Yb3Ga2Si3O12 (space group Ia-3d)
functional: r²SCAN
shear modulus: 84 GPa
Young's modulus (Y): 213 GPa

Mg3Mn(BF4)8 (space group P2/m)
functional: r²SCAN+rVV10
shear modulus: 12 GPa
Young's modulus (Y): 29 GPa

MnSi (space group Pnma)
functional: r²SCAN
shear modulus: 89 GPa
Young's modulus (Y): 206 GPa

Al2SbAs (space group P-4m2)
functional: r²SCAN+rVV10
shear modulus: 38 GPa
Young's modulus (Y): 95 GPa